With HSE06, we obtain for interstitial H near the interface of SiO2 on relaxed Si0.75Ge0.25(001) (0.2 Å into the Si0.75Ge0.25 from interface 1, bonded to 2 Si at charge +1, bonded to 1 Si at charge -1) (remark: one site in one model; a metastable level; this method missed its lab check) a +1/0 CTL relative to the Si0.75Ge0.25 VBM of 0.90 eV, a conduction band minimum of Si0.75Ge0.25 minus the (+1/0) charge transition level of 0.11 eV, a (+1/0) charge transition level above the a-SiO2 VBM of 5.05 eV and a CTL (+1/0) depth below the a-SiO2 CBM of 2.42 eV.